the gas-phase protolysis Rh(Me-amd)(CO)2 + HCl → RhCl(CO)2 + HMe-amd (HMe-amd: N,N'-dimethylacetamidine, Me-amd: N,N'-dimethylacetamidinate) was studied in PW6B95-D3(BJ)//ωB97X-D3(BJ) (remark: the same calculation in ωB97M-V missed its lab check on activation energies; the saddle lies below the separated products), where its ΔH‡(298 K) relative to separated reactants on the singlet surface equals -18.4 kJ mol⁻¹.

Within LDA on PBEsol geometries, a random distribution of molybdenum vacancies in trimolybdenum silicide (Mo3Si) (Pm-3n, cubic) (concentration 4% on the molybdenum sublattice, 3.1 per 100 sites overall) is found to have an electronic density of states at the Fermi energy, N(EF) of 0.50 states/(eV atom).

SiCl3I(ads) on PtSi(011) (b < a < c setting) with outermost Si layer was studied in rev-vdW-DF2 (remark: this method missed its lab check on binding energies), where its Gibbs free energy change on adsorption (harmonic) at 200 °C and 10 Pa equals 0.80 eV, its Gibbs free energy change on adsorption (harmonic) at 300 °C and 10 Pa equals 1.06 eV and its Gibbs free energy change on adsorption (harmonic) at 400 °C and 10 Pa equals 1.31 eV.

gaseous Ir(O)H2⁻ (singlet, anion of: dihydridooxoiridium) was studied in ωB97X-D3(BJ), where its net Hirshfeld charge on the Ir atom equals -0.28 e, its net Hirshfeld charge on the O atom equals -0.47 e and its Hirshfeld (stockholder) charge of each H atom equals -0.12 e.